First-principles data

r²SCAN+rVV10 predicts that orthorhombic Ca$_{3}$PtSb$_{2}$ in Pnma, orthorhombic has a nearest neighbours (Pt–Sb) of 2.73 Å and a nearest neighbours (Ca–Pt) of 2.99 Å.
r2SCAN meta-GGA gives hexagonal LuAuAl in P$\bar{6}$2m, hexagonal a bulk modulus of 111 GPa.
r²SCAN shifted to the HSE06 gap gives orthorhombic BaB$_{4}$S$_{7}$ in Pmn2$_{1}$, orthorhombic a refractive index at 589 nm (along a) of 2.52, a refractive index at 589 nm (along b) of 2.49 and a refractive index at 589 nm (along c) of 2.53.
r²SCAN+rVV10 gives rhombohedral Li$_{3}$LaTe$_{3}$ in R$\bar{3}$, rhombohedral a mean Bader basin volume (Li) of 4.1 Å³, a mean Bader basin volume (La) of 23.5 Å³ and a mean Bader basin volume (Te) of 56.2 Å³.
r²SCAN+rVV10 gives Bi4Po3S3 in R3m an electron density of states mass of 0.21 m_e, an effective density of conduction states at 300 K of 2.4e+18 per cm³, a distance to the next conduction band of 0.76 eV, a hole mass of 0.52 m_e, a hole density of states mass of 1.6 m_e and an effective density of valence states at 300 K of 5e+19 per cm³.
r2SCAN meta-GGA predicts that orthorhombic BaIn in Pmma, orthorhombic has a colour CIELAB (L*) of 79, a colour CIELAB (a*) of -2, a colour CIELAB (b*) of -2 and a colour CIELAB (C*) of 3.
r2SCAN meta-GGA predicts that trigonal AgPtPuO$_{6}$ in P$\bar{3}$1c, trigonal has a field gradient Vzz (Ag) of -3.16 ×10²¹ V/m², a field gradient's asymmetry (Ag) of 0.02, a field gradient Vzz (O) of 9.58 ×10²¹ V/m², a field gradient's asymmetry (O) of 0.93, a quadrupole coupling size (O) of 5.93 MHz and a highest NQR line (O) of 1.58 MHz.
r²SCAN+rVV10 gives monoclinic C$_{12}$H$_{9}$ClN$_{4}$O$_{6}$ in P2$_{1}$, monoclinic a mean electron effective mass of 10.00 m_e.
r2SCAN meta-GGA predicts that tetragonal Nb$_{4}$CoGa in P4/mcc, tetragonal has a nearest neighbours (Co–Co) of 2.53 Å, a nearest neighbours (Ga–Ga) of 2.53 Å and a nearest neighbours (Nb–Co) of 2.58 Å.
r²SCAN+rVV10 gives orthorhombic Sc$_{2}$Te$_{3}$ in Immm, orthorhombic an elastic constant (C11) of 89.1 GPa, an elastic constant (C12) of 16.9 GPa, an elastic constant (C13) of 20.3 GPa, an elastic constant (C22) of 124 GPa, an elastic constant (C23) of 16.4 GPa and an elastic constant (C33) of 52.5 GPa.
r2SCAN meta-GGA predicts that Mg2MnTi3S8 in R-3m has a volume of 20 Å³/atom.
r2SCAN meta-GGA gives SrPdAl11 in C2/m a unscreened plasma energy of free electrons of 6.17 eV, a least unscreened plasma energy over polarisations of 4.86 eV, a lowest plasmon of 14.84 eV, a plasmonic quality −ε1/ε2 at 633 nm of 0.85, a sunlight absorbed by an opaque piece of 21 % and a daylight through a 10 nm film of 12 %.